Relaxed structures from a DFT study of these cases:
- dicobalt hexacarbonyl tert-butylacetylene adsorbed on a full inhibitor layer of aniline (bound by aniline → C6H6N* + ½ H2; 4.5 per nm²) on bare TiN(100)
- the reaction CCTBA → Co2(CO)5(C6H10)* + CO* (CCTBA = dicobalt hexacarbonyl tert-butylacetylene) at a full inhibitor layer of aniline (bound by aniline → C6H6N* + ½ H2; 4.5 per nm²) on bare TiN(100)
- the reaction CCTBA → Co2(CO)6* + C6H10* (CCTBA = dicobalt hexacarbonyl tert-butylacetylene) at a full inhibitor layer of aniline (bound by aniline → C6H6N* + ½ H2; 4.5 per nm²) on bare TiN(100)
- the reaction [C6H6N]* + CCTBA → [C6H6N]Co2(CO)5(C6H10)* + CO (CCTBA = dicobalt hexacarbonyl tert-butylacetylene) at a full inhibitor layer of aniline (bound by aniline → C6H6N* + ½ H2; 4.5 per nm²) on bare TiN(100)
- dicobalt hexacarbonyl tert-butylacetylene adsorbed on a full inhibitor layer of aniline (bound by aniline → C6H6N* + ½ H2; 4.5 per nm²), less one molecule per cell, on bare TiN(100)
- the reaction CCTBA → Co2(CO)5(C6H10)* + CO* (CCTBA = dicobalt hexacarbonyl tert-butylacetylene) at a full inhibitor layer of aniline (bound by aniline → C6H6N* + ½ H2; 4.5 per nm²), less one molecule per cell, on bare TiN(100)
- the reaction [C6H6N]* + CCTBA → [C6H6N]Co2(CO)5(C6H10)* + CO (CCTBA = dicobalt hexacarbonyl tert-butylacetylene) at a full inhibitor layer of aniline (bound by aniline → C6H6N* + ½ H2; 4.5 per nm²), less one molecule per cell, on bare TiN(100)
- the reaction CCTBA → Co2(CO)6* + C6H10* (CCTBA = dicobalt hexacarbonyl tert-butylacetylene) at a full inhibitor layer of aniline (bound by aniline → C6H6N* + ½ H2; 4.5 per nm²), less one molecule per cell, on bare TiN(100)

They can include metastable forms and reference structures, such as a clean host or a free molecule. Learned potentials proposed many of the starting structures, and made any amorphous part.

A slab (C54Co2H52N87O6Ti80), relaxed in r2SCAN+rVV10 with the first 80 atoms held:
281
Lattice="13.3585 0 0 0 13.3585 0 0 0 32.5" pbc="T T F"
N 0 0 6
N 6.679 0 6
Ti 4.676 0.668 6
Ti 11.355 0.668 6
N 2.672 1.336 6
N 9.351 1.336 6
Ti 0.668 2.004 6
Ti 7.347 2.004 6
N 5.343 2.672 6
N 12.023 2.672 6
Ti 3.34 3.34 6
Ti 10.019 3.34 6
N 1.336 4.008 6
N 8.015 4.008 6
Ti 6.011 4.676 6
Ti 12.691 4.676 6
N 4.008 5.343 6
N 10.687 5.343 6
Ti 2.004 6.011 6
Ti 8.683 6.011 6
N 0 6.679 6
N 6.679 6.679 6
Ti 4.676 7.347 6
Ti 11.355 7.347 6
N 2.672 8.015 6
N 9.351 8.015 6
Ti 0.668 8.683 6
Ti 7.347 8.683 6
N 5.343 9.351 6
N 12.023 9.351 6
Ti 3.34 10.019 6
Ti 10.019 10.019 6
N 1.336 10.687 6
N 8.015 10.687 6
Ti 6.011 11.355 6
Ti 12.691 11.355 6
N 4.008 12.023 6
N 10.687 12.023 6
Ti 2.004 12.691 6
Ti 8.683 12.691 6
Ti 0 0 8.112
Ti 6.679 0 8.112
N 4.676 0.668 8.112
N 11.355 0.668 8.112
Ti 2.672 1.336 8.112
Ti 9.351 1.336 8.112
N 0.668 2.004 8.112
N 7.347 2.004 8.112
Ti 5.343 2.672 8.112
Ti 12.023 2.672 8.112
N 3.34 3.34 8.112
N 10.019 3.34 8.112
Ti 1.336 4.008 8.112
Ti 8.015 4.008 8.112
N 6.011 4.676 8.112
N 12.691 4.676 8.112
Ti 4.008 5.343 8.112
Ti 10.687 5.343 8.112
N 2.004 6.011 8.112
N 8.683 6.011 8.112
Ti 0 6.679 8.112
Ti 6.679 6.679 8.112
N 4.676 7.347 8.112
N 11.355 7.347 8.112
Ti 2.672 8.015 8.112
Ti 9.351 8.015 8.112
N 0.668 8.683 8.112
N 7.347 8.683 8.112
Ti 5.343 9.351 8.112
Ti 12.023 9.351 8.112
N 3.34 10.019 8.112
N 10.019 10.019 8.112
Ti 1.336 10.687 8.112
Ti 8.015 10.687 8.112
N 6.011 11.355 8.112
N 12.691 11.355 8.112
Ti 4.008 12.023 8.112
Ti 10.687 12.023 8.112
N 2.004 12.691 8.112
N 8.683 12.691 8.112
N 13.354 0.006 10.245
Ti 4.684 0.655 10.228
Ti 11.343 0.667 10.238
N 2.676 1.332 10.247
N 9.351 1.33 10.241
Ti 0.685 2.025 10.215
Ti 7.362 1.99 10.236
N 5.344 2.677 10.241
N 12.02 2.679 10.242
Ti 3.317 3.345 10.223
Ti 9.99 3.353 10.226
Ti 6.057 4.692 10.227
Ti 12.725 4.687 10.222
N 4.012 5.345 10.243
N 10.688 5.343 10.244
Ti 1.968 6.011 10.223
Ti 8.648 6.007 10.226
Ti 4.705 7.337 10.225
Ti 11.382 7.332 10.221
N 2.682 8.009 10.244
N 9.358 8.01 10.242
Ti 0.674 8.674 10.22
Ti 7.348 8.678 10.237
N 5.339 9.359 10.242
N 12.014 9.353 10.236
Ti 3.308 10.032 10.235
Ti 9.98 10.037 10.222
Ti 12.729 11.341 10.219
Ti 6.054 11.364 10.234
N 10.687 12.023 10.245
Ti 1.991 12.685 10.225
Ti 8.644 12.687 10.224
N 6.671 0.005 10.261
N 1.34 4.013 10.251
N 8.018 4.001 10.259
N 0 6.683 10.253
N 6.682 6.686 10.262
N 1.337 10.682 10.252
N 8.015 10.682 10.256
N 4.013 12.02 10.251
Ti 5.351 2.662 12.219
Ti 12.046 2.66 12.229
Ti 10.698 5.336 12.247
Ti 4.016 5.352 12.232
Ti 2.665 8.015 12.245
Ti 9.35 8.022 12.225
Ti 5.357 9.345 12.227
Ti 12.034 9.357 12.222
Ti 10.688 12.029 12.23
Ti 13.353 13.343 12.247
N 4.638 0.673 12.321
Ti 9.345 1.332 12.275
Ti 2.643 1.358 12.282
N 0.656 2.001 12.288
N 7.34 1.992 12.314
N 3.367 3.344 12.332
N 10.043 3.344 12.313
N 6.017 4.676 12.34
N 12.678 4.678 12.328
N 2.02 6.023 12.344
N 8.705 6.015 12.337
N 4.663 7.352 12.343
N 11.339 7.362 12.327
N 0.669 8.666 12.291
N 7.356 8.681 12.342
N 10.033 10.02 12.345
N 6.005 11.354 12.341
Ti 3.984 12.03 12.253
N 2.001 12.69 12.332
N 8.687 12.698 12.33
N 11.361 0.668 12.384
N 3.35 10.023 12.355
N 12.675 11.362 12.353
Ti 1.383 4.045 12.467
Ti 8.043 4.003 12.495
Ti 6.664 6.666 12.532
Ti 13.321 6.694 12.509
Ti 1.343 10.673 12.488
Ti 6.645 13.342 12.515
Ti 8.052 10.685 12.563
H 10.046 1.997 14.194
H 4.765 4.843 14.425
H 10.613 6.157 14.374
H 3.22 8.842 14.403
N 6.417 0.128 14.486
N 8.062 3.806 14.482
N 1.355 3.943 14.468
N 13.265 6.719 14.49
N 6.672 6.753 14.524
N 1.114 10.497 14.457
N 8.05 10.771 14.519
H 3.057 1.919 14.659
H 10.047 8.978 14.681
H 6.888 0.978 14.791
H 0.713 4.65 14.815
H 0.343 11.074 14.774
H 5.288 11.077 14.805
H 7.5 11.595 14.776
C 2.026 1.671 14.919
H 7.46 4.482 14.945
H 0.779 7.058 14.892
H 7.347 7.435 14.866
C 9.307 1.769 14.961
C 1.082 2.721 15.013
H 2.43 12.943 15.22
C 1.695 0.375 15.295
C 8.38 2.78 15.321
C 11.133 5.802 15.264
C 2.591 8.753 15.287
C 5.031 5.18 15.423
C 1.499 9.635 15.441
C 5.459 13.139 15.418
H 10.164 13.216 15.414
C 12.483 6.153 15.467
C 4.937 11.832 15.502
C 13.183 2.431 15.586
C 6.044 6.15 15.587
C 9.53 9.17 15.619
C 8.483 10.114 15.647
C 9.479 0.632 15.747
H 12.461 3.233 15.713
C 0.424 0.093 15.788
C 12.87 1.137 15.96
H 9.327 5.046 16.104
H 0.181 12.458 16.14
H 3.879 7.309 16.197
H 5.353 1.742 16.297
H 3.593 3.887 16.332
C 10.375 5.239 16.283
C 3.016 7.944 16.336
C 5.012 0.716 16.375
H 11.897 0.932 16.389
C 4.39 4.601 16.509
C 7.782 2.661 16.597
C 4.125 11.461 16.572
C 13.025 5.887 16.743
H 10.807 7.871 16.742
C 0.825 9.607 16.683
H 3.8 10.433 16.657
C 9.975 8.562 16.787
H 13.312 10.24 16.815
C 8.795 0.486 16.943
H 7.114 3.449 16.936
H 0.704 6.143 16.925
C 6.402 6.477 16.914
C 7.892 10.389 16.901
H 7.08 11.107 16.946
H 7.184 7.215 17.077
C 4.183 0.343 17.418
C 7.982 1.536 17.376
C 10.93 4.978 17.529
C 3.754 12.382 17.542
H 8.902 12.944 17.532
C 2.371 7.974 17.566
C 12.265 5.316 17.746
C 1.262 8.808 17.722
H 11.584 12.267 17.711
C 4.754 4.945 17.807
C 5.771 5.884 17.994
C 9.373 8.837 18.009
H 3.864 1.092 18.135
C 8.324 9.754 18.053
H 10.999 1.905 18.195
H 7.462 1.459 18.325
H 10.324 4.552 18.32
H 2.72 7.351 18.379
H 3.128 12.077 18.371
H 0.536 13.162 18.465
H 11.854 10.737 18.572
H 4.258 4.491 18.655
H 12.723 5.14 18.711
H 0.724 8.823 18.664
C 11.484 11.76 18.675
O 1.316 2.76 18.825
H 9.721 8.349 18.912
H 10.423 11.694 18.917
H 6.075 6.159 18.997
H 7.841 9.986 18.995
C 11.241 1.56 19.188
H 0.764 11.556 19.17
C 0.394 12.565 19.368
C 0.43 2.551 19.518
C 12.271 12.494 19.77
C 11.733 0.532 19.893
O 8.196 12.669 20.174
H 0.994 13.001 20.17
C 8.991 0.104 20.402
O 8.495 3.701 20.384
Co 12.43 2.235 20.579
C 9.156 2.791 20.586
Co 10.169 1.332 20.79
C 11.918 3.897 20.951
H 12.589 10.739 20.987
C 12.142 11.73 21.088
O 11.573 4.956 21.208
H 11.095 11.605 21.368
H 12.653 12.251 21.9
C 13.268 1.642 22.039
C 10.357 0.991 22.523
O 0.48 1.25 22.948
O 10.494 0.768 23.636

A slab (C42H42N87Ti80), relaxed in r2SCAN+rVV10 with the first 80 atoms held:
251
Lattice="13.3585 0 0 0 13.3585 0 0 0 27.5" pbc="T T F"
N 0 0 6
N 6.679 0 6
Ti 4.676 0.668 6
Ti 11.355 0.668 6
N 2.672 1.336 6
N 9.351 1.336 6
Ti 0.668 2.004 6
Ti 7.347 2.004 6
N 5.343 2.672 6
N 12.023 2.672 6
Ti 3.34 3.34 6
Ti 10.019 3.34 6
N 1.336 4.008 6
N 8.015 4.008 6
Ti 6.011 4.676 6
Ti 12.691 4.676 6
N 4.008 5.343 6
N 10.687 5.343 6
Ti 2.004 6.011 6
Ti 8.683 6.011 6
N 0 6.679 6
N 6.679 6.679 6
Ti 4.676 7.347 6
Ti 11.355 7.347 6
N 2.672 8.015 6
N 9.351 8.015 6
Ti 0.668 8.683 6
Ti 7.347 8.683 6
N 5.343 9.351 6
N 12.023 9.351 6
Ti 3.34 10.019 6
Ti 10.019 10.019 6
N 1.336 10.687 6
N 8.015 10.687 6
Ti 6.011 11.355 6
Ti 12.691 11.355 6
N 4.008 12.023 6
N 10.687 12.023 6
Ti 2.004 12.691 6
Ti 8.683 12.691 6
Ti 0 0 8.112
Ti 6.679 0 8.112
N 4.676 0.668 8.112
N 11.355 0.668 8.112
Ti 2.672 1.336 8.112
Ti 9.351 1.336 8.112
N 0.668 2.004 8.112
N 7.347 2.004 8.112
Ti 5.343 2.672 8.112
Ti 12.023 2.672 8.112
N 3.34 3.34 8.112
N 10.019 3.34 8.112
Ti 1.336 4.008 8.112
Ti 8.015 4.008 8.112
N 6.011 4.676 8.112
N 12.691 4.676 8.112
Ti 4.008 5.343 8.112
Ti 10.687 5.343 8.112
N 2.004 6.011 8.112
N 8.683 6.011 8.112
Ti 0 6.679 8.112
Ti 6.679 6.679 8.112
N 4.676 7.347 8.112
N 11.355 7.347 8.112
Ti 2.672 8.015 8.112
Ti 9.351 8.015 8.112
N 0.668 8.683 8.112
N 7.347 8.683 8.112
Ti 5.343 9.351 8.112
Ti 12.023 9.351 8.112
N 3.34 10.019 8.112
N 10.019 10.019 8.112
Ti 1.336 10.687 8.112
Ti 8.015 10.687 8.112
N 6.011 11.355 8.112
N 12.691 11.355 8.112
Ti 4.008 12.023 8.112
Ti 10.687 12.023 8.112
N 2.004 12.691 8.112
N 8.683 12.691 8.112
N 13.354 0.006 10.241
Ti 4.685 0.656 10.228
Ti 11.341 0.666 10.235
N 2.677 1.332 10.247
N 9.351 1.331 10.242
Ti 0.687 2.026 10.213
Ti 7.362 1.987 10.236
N 5.343 2.677 10.241
N 12.019 2.679 10.238
Ti 3.316 3.344 10.226
Ti 9.988 3.355 10.226
Ti 6.056 4.692 10.228
Ti 12.725 4.69 10.221
N 4.01 5.345 10.245
N 10.688 5.344 10.245
Ti 1.967 6.012 10.227
Ti 8.648 6.007 10.225
Ti 4.702 7.337 10.227
Ti 11.384 7.332 10.222
N 2.681 8.009 10.247
N 9.359 8.01 10.24
Ti 0.676 8.675 10.223
Ti 7.348 8.678 10.236
N 5.339 9.359 10.242
N 12.015 9.353 10.237
Ti 3.308 10.031 10.235
Ti 9.982 10.038 10.221
Ti 12.729 11.34 10.217
Ti 6.055 11.365 10.234
N 4.014 12.02 10.249
N 10.687 12.023 10.244
Ti 1.994 12.685 10.225
Ti 8.645 12.688 10.223
N 6.672 0.004 10.262
N 1.34 4.013 10.254
N 8.016 4 10.259
N 0.001 6.684 10.256
N 6.681 6.685 10.263
N 1.338 10.682 10.252
N 8.015 10.682 10.255
Ti 5.351 2.66 12.219
Ti 12.045 2.66 12.219
Ti 4.014 5.351 12.235
Ti 9.349 8.024 12.22
Ti 5.359 9.344 12.225
Ti 12.035 9.358 12.223
Ti 3.987 12.029 12.249
Ti 10.69 12.03 12.23
Ti 13.354 13.347 12.233
N 4.643 0.67 12.325
Ti 9.349 1.33 12.278
Ti 2.645 1.355 12.286
N 0.655 1.997 12.289
N 7.339 1.984 12.31
N 3.365 3.345 12.338
N 10.039 3.349 12.309
N 6.016 4.676 12.342
N 12.676 4.678 12.323
Ti 10.695 5.338 12.253
N 8.704 6.015 12.334
N 4.662 7.353 12.344
N 11.342 7.366 12.326
Ti 2.663 8.018 12.254
N 0.668 8.671 12.3
N 7.357 8.681 12.34
N 10.036 10.019 12.341
N 6.008 11.354 12.34
N 1.999 12.693 12.337
N 8.691 12.698 12.327
N 11.364 0.668 12.385
N 2.018 6.02 12.352
N 3.351 10.025 12.351
N 12.676 11.365 12.351
Ti 1.374 4.034 12.481
Ti 8.034 4 12.495
Ti 6.666 6.668 12.525
Ti 13.324 6.69 12.518
Ti 1.342 10.681 12.496
Ti 6.65 13.344 12.521
Ti 8.055 10.683 12.554
H 10.087 2.111 14.14
H 10.598 6.275 14.313
H 4.849 4.808 14.431
H 3.219 8.851 14.372
N 6.456 0.115 14.502
N 8.008 3.762 14.478
N 1.291 3.853 14.462
N 13.259 6.669 14.5
N 6.682 6.777 14.52
N 1.142 10.532 14.469
N 8.083 10.777 14.508
H 3.133 1.931 14.55
H 9.959 8.847 14.667
H 5.351 11.045 14.736
H 6.925 0.963 14.815
H 0.625 4.524 14.835
H 0.43 11.162 14.826
H 7.57 11.628 14.755
C 2.147 1.64 14.925
C 9.406 1.828 14.939
H 7.356 4.386 14.946
H 0.787 6.945 14.922
H 7.336 7.482 14.854
C 1.156 2.639 15.075
C 11.071 5.84 15.193
C 2.566 8.718 15.235
C 8.418 2.769 15.318
H 2.725 12.97 15.314
H 10.499 0.051 15.41
C 1.954 0.361 15.437
C 5.096 5.159 15.428
C 12.433 6.11 15.442
C 1.494 9.619 15.42
C 5.043 11.749 15.502
C 5.563 13.06 15.472
C 6.072 6.168 15.587
C 9.522 9.145 15.619
C 8.546 10.162 15.646
C 9.734 0.744 15.747
C 13.354 2.307 15.803
H 12.588 3.063 15.945
H 9.202 5.166 15.954
C 0.792 0.045 16.129
H 3.803 7.192 16.081
C 10.254 5.285 16.169
C 2.954 7.842 16.243
C 13.185 1.035 16.323
H 3.71 3.813 16.341
C 5.183 0.567 16.521
H 5.522 1.596 16.493
C 4.473 4.565 16.517
C 7.877 2.623 16.615
H 3.947 10.281 16.607
C 4.283 11.309 16.582
H 0.674 12.424 16.573
C 12.923 5.765 16.722
H 10.792 7.845 16.748
C 0.805 9.547 16.652
C 10.013 8.595 16.796
H 13.302 10.19 16.806
H 12.289 0.815 16.891
H 0.608 5.959 16.942
C 6.409 6.524 16.914
C 8.064 10.563 16.911
C 9.123 0.574 16.98
H 7.157 3.359 16.965
H 7.305 11.337 16.956
H 7.161 7.292 17.074
C 8.223 1.548 17.415
C 10.76 4.937 17.413
C 2.292 7.824 17.463
C 4.412 0.123 17.579
C 3.972 12.161 17.633
H 9.359 13.077 17.601
C 12.105 5.19 17.678
C 1.207 8.682 17.651
C 4.814 4.938 17.812
C 5.79 5.92 17.994
C 9.527 9.005 18.032
C 8.542 9.991 18.076
H 10.113 4.497 18.161
H 2.613 7.149 18.246
H 4.143 0.82 18.366
H 7.763 1.452 18.393
H 3.381 11.805 18.468
H 12.526 4.931 18.644
H 0.656 8.664 18.586
H 4.329 4.477 18.664
H 9.914 8.565 18.943
H 6.07 6.224 18.996
H 8.145 10.325 19.028

A slab (C54Co2H52N87O6Ti80), relaxed in r2SCAN+rVV10 with the first 80 atoms held:
281
Lattice="13.3585 0 0 0 13.3585 0 0 0 32.5" pbc="T T F"
N 0 0 6
N 6.679 0 6
Ti 4.676 0.668 6
Ti 11.355 0.668 6
N 2.672 1.336 6
N 9.351 1.336 6
Ti 0.668 2.004 6
Ti 7.347 2.004 6
N 5.343 2.672 6
N 12.023 2.672 6
Ti 3.34 3.34 6
Ti 10.019 3.34 6
N 1.336 4.008 6
N 8.015 4.008 6
Ti 6.011 4.676 6
Ti 12.691 4.676 6
N 4.008 5.343 6
N 10.687 5.343 6
Ti 2.004 6.011 6
Ti 8.683 6.011 6
N 0 6.679 6
N 6.679 6.679 6
Ti 4.676 7.347 6
Ti 11.355 7.347 6
N 2.672 8.015 6
N 9.351 8.015 6
Ti 0.668 8.683 6
Ti 7.347 8.683 6
N 5.343 9.351 6
N 12.023 9.351 6
Ti 3.34 10.019 6
Ti 10.019 10.019 6
N 1.336 10.687 6
N 8.015 10.687 6
Ti 6.011 11.355 6
Ti 12.691 11.355 6
N 4.008 12.023 6
N 10.687 12.023 6
Ti 2.004 12.691 6
Ti 8.683 12.691 6
Ti 0 0 8.112
Ti 6.679 0 8.112
N 4.676 0.668 8.112
N 11.355 0.668 8.112
Ti 2.672 1.336 8.112
Ti 9.351 1.336 8.112
N 0.668 2.004 8.112
N 7.347 2.004 8.112
Ti 5.343 2.672 8.112
Ti 12.023 2.672 8.112
N 3.34 3.34 8.112
N 10.019 3.34 8.112
Ti 1.336 4.008 8.112
Ti 8.015 4.008 8.112
N 6.011 4.676 8.112
N 12.691 4.676 8.112
Ti 4.008 5.343 8.112
Ti 10.687 5.343 8.112
N 2.004 6.011 8.112
N 8.683 6.011 8.112
Ti 0 6.679 8.112
Ti 6.679 6.679 8.112
N 4.676 7.347 8.112
N 11.355 7.347 8.112
Ti 2.672 8.015 8.112
Ti 9.351 8.015 8.112
N 0.668 8.683 8.112
N 7.347 8.683 8.112
Ti 5.343 9.351 8.112
Ti 12.023 9.351 8.112
N 3.34 10.019 8.112
N 10.019 10.019 8.112
Ti 1.336 10.687 8.112
Ti 8.015 10.687 8.112
N 6.011 11.355 8.112
N 12.691 11.355 8.112
Ti 4.008 12.023 8.112
Ti 10.687 12.023 8.112
N 2.004 12.691 8.112
N 8.683 12.691 8.112
N 13.355 0.005 10.229
Ti 4.705 0.656 10.217
Ti 11.363 0.66 10.236
N 2.676 1.334 10.238
Ti 0.66 2.023 10.242
Ti 7.368 2.013 10.248
N 5.342 2.678 10.245
Ti 9.998 3.338 10.248
Ti 3.311 3.357 10.221
Ti 6.06 4.679 10.231
Ti 12.724 4.675 10.236
N 4.008 5.343 10.249
Ti 1.955 5.999 10.213
Ti 8.639 5.985 10.225
Ti 4.701 7.327 10.212
Ti 11.375 7.342 10.227
N 2.673 8.008 10.231
N 9.355 8.007 10.244
Ti 0.651 8.684 10.222
Ti 7.353 8.684 10.22
N 5.34 9.357 10.234
Ti 3.314 10.033 10.214
Ti 10.008 10.044 10.226
N 1.335 10.679 10.248
N 8.022 10.684 10.245
Ti 12.716 11.344 10.239
Ti 6.053 11.369 10.222
N 4.013 12.023 10.237
Ti 1.972 12.679 10.225
Ti 8.658 12.686 10.237
N 6.683 0.012 10.26
N 9.357 1.328 10.252
N 12.014 2.676 10.269
N 1.336 4.006 10.252
N 8.02 3.998 10.261
N 10.684 5.341 10.256
N 6.678 6.683 10.254
N 13.348 6.681 10.253
N 12.012 9.352 10.258
N 10.693 12.027 10.27
Ti 2.679 1.357 12.22
Ti 5.353 2.675 12.229
Ti 3.997 5.35 12.239
Ti 10.668 5.335 12.247
Ti 2.669 8.014 12.21
Ti 9.341 8.023 12.228
Ti 5.349 9.346 12.213
Ti 3.99 12.027 12.23
N 4.645 0.671 12.318
N 11.373 0.675 12.282
Ti 9.35 1.342 12.314
N 0.693 2.016 12.332
Ti 12.049 2.65 12.339
N 3.36 3.337 12.346
N 12.682 4.687 12.34
N 2.015 6.03 12.302
N 8.686 6.008 12.331
N 4.634 7.348 12.302
N 11.309 7.339 12.32
N 0.674 8.666 12.292
N 7.355 8.695 12.302
Ti 12.018 9.36 12.333
N 3.358 10.007 12.336
N 10.022 10.014 12.315
N 12.703 11.346 12.317
N 6.004 11.358 12.322
Ti 10.713 12.027 12.347
N 2.039 12.685 12.293
N 8.672 12.671 12.276
Ti 0.012 13.334 12.322
N 7.349 2.021 12.374
N 10.02 3.335 12.361
N 6.002 4.681 12.351
Ti 6.642 6.678 12.475
Ti 13.319 6.683 12.501
Ti 1.365 10.651 12.51
Ti 8.044 10.685 12.536
Ti 6.635 13.337 12.514
Ti 1.373 4.013 12.561
Ti 8.034 3.991 12.703
C 0.694 0.015 14.403
O 9.494 0.863 14.366
N 13.221 6.896 14.44
N 6.522 7.024 14.413
H 2.783 8.225 14.428
N 6.511 0.107 14.492
O 12.062 2.428 14.547
N 1.422 4.198 14.489
H 9.605 8.535 14.48
O 11.904 9.611 14.523
N 1.335 10.537 14.453
N 8.055 10.723 14.481
H 5.019 11.222 14.494
N 8.05 4.235 14.628
H 11.661 4.728 14.631
H 7.857 5.246 14.576
H 7.047 7.866 14.638
H 3.058 2.1 14.702
H 0.932 5.071 14.697
H 0.415 7.713 14.692
C 10.201 13.298 14.671
H 7.028 0.926 14.802
H 5.205 4.703 14.764
H 0.645 11.209 14.785
H 7.66 11.613 14.784
C 11.742 10.685 15.015
O 1.519 13.356 15.188
C 2.399 8.553 15.394
C 9.089 8.739 15.417
C 12.076 1.794 15.54
C 11.739 5.312 15.541
C 12.517 6.481 15.547
C 5.803 6.635 15.521
C 1.699 9.764 15.521
C 5.1 11.716 15.458
Co 11.268 12.259 15.471
C 5.181 5.381 15.613
C 8.35 9.926 15.555
C 5.861 12.896 15.569
C 2.708 2.503 15.651
C 1.857 3.617 15.655
H 8.457 1.83 15.817
C 8.113 3.938 15.985
H 3.131 6.786 16.337
H 9.896 6.998 16.347
C 8.3 2.65 16.497
C 2.653 7.744 16.487
C 9.305 7.892 16.489
H 4.029 10.171 16.469
H 7.867 5.989 16.557
H 6.22 8.455 16.577
C 4.562 11.104 16.581
H 10.644 3.892 16.705
C 11.204 4.817 16.722
C 5.797 7.463 16.659
H 3.744 1.033 16.797
C 3.122 1.916 16.833
C 4.711 4.932 16.839
C 12.646 7.182 16.759
H 13.203 8.108 16.763
C 1.351 10.164 16.828
C 6.002 0.089 16.858
H 4.312 3.934 16.914
C 1.462 4.135 16.904
H 0.809 4.999 16.934
C 7.99 4.982 16.918
C 7.901 10.256 16.851
C 10.33 13.21 16.882
H 9.308 0.154 17.028
Co 12.032 0.863 17.008
H 6.535 1.024 16.968
H 0.832 11.106 16.952
H 7.363 11.185 16.997
C 11.238 12.407 17.443
H 10.631 9.839 17.527
C 0.259 0.338 17.574
C 8.785 8.196 17.742
C 2.3 8.158 17.766
C 4.73 11.654 17.847
C 8.334 2.431 17.87
C 11.397 5.486 17.927
C 12.107 6.682 17.93
C 5.326 7.004 17.873
C 1.671 9.389 17.927
C 8.102 9.394 17.915
H 12.341 9.871 17.927
C 4.799 5.722 17.979
C 5.451 12.836 17.973
O 1.238 13.289 18.009
C 2.73 2.442 18.06
C 1.892 3.552 18.084
H 8.48 1.426 18.25
C 8.009 4.755 18.279
C 11.343 10.088 18.306
C 11.617 1.891 18.368
H 2.509 7.522 18.616
H 8.963 7.53 18.576
H 5.372 7.658 18.738
H 4.299 11.166 18.713
C 11.245 11.557 18.701
C 8.18 3.469 18.775
H 10.989 5.078 18.841
H 9.067 11.676 18.819
H 4.452 5.335 18.929
H 12.248 7.233 18.853
H 1.397 9.734 18.918
H 7.72 9.666 18.893
H 5.584 13.299 18.945
H 3.051 1.968 18.979
H 1.563 3.97 19.029
H 7.882 5.592 18.954
H 11.151 9.448 19.172
H 0.005 11.62 19.222
O 11.419 2.549 19.287
C 9.935 11.855 19.451
C 12.398 11.867 19.658
H 8.207 3.279 19.841
H 9.919 12.9 19.774
H 12.412 12.917 19.955
H 9.857 11.223 20.34
H 12.272 11.26 20.559
